DFT results

The reaction MoO2Cl2 → MoO2Cl2* (in which the surface's O-Si bond parts) at a full inhibitor layer of aniline (bound by aniline → C6H6N* + H*; 1.4 per nm²), less one molecule per cell, on dehydrated a-SiO2 (1.4 free OH nm⁻², strained and exposed Si) (1.45 nm² cell, gas at 10 Pa) was studied in transition-state theory on HSE06-D3(BJ)//r2SCAN+rVV10 (remark: not checked against measurements; an unconfirmed saddle; its electronic state is in doubt; one patch of a glass that a learned potential made; the slab has a lower form; with estimated vibrations), where its activation energy for reaction out of the adsorbed state from the Arrhenius equation at 400 °C equals 0.19 eV, its decadic logarithm of the rate coefficient in s⁻¹ for reaction out of the adsorbed state at 400 °C equals 11.8 and its base-10 logarithm of the per-site forward rate in s⁻¹ at 400 °C, assuming no reverse reaction equals 3.1. The reaction [C5H7O2]* + Ti(NMe2)4 → NMe2* + [C5H7O2]Ti(NMe2)3 (Ti(NMe2)4 = tetrakis(dimethylamido)titanium) at a full inhibitor layer of acetylacetone (enol) (bound by Hacac + NH2* → C5H7O2* + NH3; 3.4 per nm²) on a-Si3N4 slab terminated by NH2 (4.3 nm⁻²) and NH (4.3 nm⁻²) (1.16 nm² cell, gas at 10 Pa) was studied in transition-state theory on ωB97M-V//r2SCAN+rVV10 (remark: not checked against measurements; from a constrained structure, not a true saddle; its edge-sharing tetrahedra may be unusually reactive; one patch of a glass that a learned potential made; the slab has a lower form; with estimated vibrations), where its activation energy for reaction out of the adsorbed state from the Arrhenius equation at 250 °C equals 5.38 eV, its decadic logarithm of the rate coefficient in s⁻¹ for reaction out of the adsorbed state at 250 °C equals -41.0 and its log10 γ (γ = reaction probability per collision) at 250 °C equals -53.0.